When h-BN (space group P63/mmc) (-2% uniaxial strain along [11-20]) is calculated with DFT (PBE) (remark: doubtful), the m_h* (harmonic average over directions) is 0.947 m_e.
When trigonal CSi (space group P3m1, trigonal) is calculated with PBE+D3(BJ), the m_h* (harmonic average over directions) is 0.569 m_e. Experiment gives CSi (4H, P63mc) a hole mass of 1 m_e (300 K).
We ran RPBE on Li2Na3Ag3Se4 (space group Cm) and found that its m_h* (harmonic average over directions) is 0.426 m_e.
We ran DFT (PBE) on monoclinic ScYAl2N4 (scandium yttrium aluminum nitride) (space group Pm, monoclinic) and found that its m_h* (harmonic average over directions) is 1.917 m_e.
We ran DFT-LDA on trigonal LaLuSc2O6 (lanthanum lutetium scandium oxide) (space group P-3m1, trigonal) and found that its m_h* (harmonic average over directions) is 2.117 m_e.
We ran vdW-DF-cx on monoclinic GeO12SnTi4 (space group C2, monoclinic) (remark: doubtful) and found that its m_h* (harmonic average over directions) is 3.402 m_e.
When Si2GeN4 (space group P21/m) is calculated with DFT (PBEsol), the m_h* (harmonic average over directions) is 1.114 m_e.
When SnGe3Te4 (space group Cm) (-1.2% biaxial strain in the (001) plane) is calculated with DFT (PBEsol) (remark: doubtful: the gap is so narrow that the bands may be inverted), the m_h* (harmonic average over directions) is 0.115 m_e.
When monoclinic BN2Sc (space group C2/m, monoclinic) is calculated with mBJ (remark: doubtful), the m_h* (harmonic average over directions) is 1.736 m_e.
We ran MS2 on monoclinic Ge4SSe2Te (space group Pm, monoclinic) and found that its m_h* (harmonic average over directions) is 1.048 m_e.
When trigonal C2SiSn (space group P3m1, trigonal) (in the unit cell of PbSiC2) is calculated with DFT (PBEsol), the m_h* (harmonic average over directions) is 0.408 m_e, the G_VRH is 108.0 GPa, the aggregate Young's modulus Y (VRH) is 250.4 GPa, the C11 is 279.5 GPa and the C12 is 58.32 GPa.
We ran DFT (PBEsol) on orthorhombic Ba3Zr2SnO9 (barium zirconium tin oxide) (space group Pmm2, orthorhombic) (in the unit cell of Ba3Ti2SnO9) (remark: doubtful) and found that its m_h* (harmonic average over directions) is 1.139 m_e.
When rhombohedral AgCuCl2 (silver copper chloride) (space group R-3m, rhombohedral) is calculated with r2SCAN meta-GGA, the m_h* (harmonic average over directions) is 0.998 m_e.
When orthorhombic F2S2SiSn (space group Pmn21, orthorhombic) is calculated with rev-vdW-DF2, the m_h* (harmonic average over directions) is 1.187 m_e.
When tetragonal RbInS2 (rubidium indium sulfide) (space group I-42d, tetragonal) is calculated with DFT-LDA, the m_h* (harmonic average over directions) is 0.659 m_e.
We ran revTPSS on a 2D sheet of Ga2SSe (remark: doubtful) and found that its m_h* (harmonic average over directions) is 3.972 m_e.